1. CaMgLa2 intermetallic in P4/mmm, (110) slab, 11.3 Å thin film: MVS density of states within about 0.2 eV of the Fermi level 0.905 states/eV per atom